Computed values

r²SCAN predicts that Cd replacing Ga neighboring Si replacing Ga (Cd_Ga–Si_Ga) in GaN (charge 0, C1 symmetry, local vibrational mode: the 6th highest of 10 found about its light atoms, mostly of atoms other than the defect's Si, in a phonon gap) (remark: the defect has a further local mode, which wasn't calculated) has a fractional contribution of a nearby nitrogen atom to the kinetic energy of the mode (4th highest of 4 such contributions) of 0.06.